DFT results

formula, space group, case, theory, remark, result
a bilayer of α-In2Se3-type In2S3 (fourfold side down) on α-In2Se3-type In2S3 (fourfold side up) in AcBbA BcCaB stacking, -, "at -2% biaxial strain, sites lettered from the bottom, anions in capitals", HSE06 on r2SCAN+rVV10 geometries, "not checked against measurements; a layer's own planes slip at some shifts, so it may keep its form only by symmetry", computed E_gap 1.89 eV
ordered Hf0.5Zr0.5O2, Pc, "Y-La pair (Y_Zr–La_Zr), polar orthorhombic phase, Hf and Zr in alternate (001) planes, charge -1, spin 1/2, about C1 symmetry, nucleus: O with 1 Hf at 2.06 Å, 1 O at 2.12 Å, 1 Y at 2.23 Å and 1 La at 2.29 Å, with the most spin", r2SCAN on HSE06 geometries, this charge is never the stable one, ¹⁷O nuclear quadrupole coupling e²Qq/h -8.76 MHz; local spin population from Voronoi analysis 0.510 electrons